{"formula": "Br2 I2 Mn1 Pb1", "sg": "C2/m, #12", "xc": "r²SCAN+D3(BJ)", "largest local spin magnetic moment μ_spin [μB]": 4.601}
{"formula": "Ag3 Dy1 Ga2", "sg": "P6/mmm, #191", "case": "in the DyCu3Ga2 lattice", "xc": "hybrid DFT (HSE06)", "largest local spin magnetic moment μ_spin [μB]": 4.544}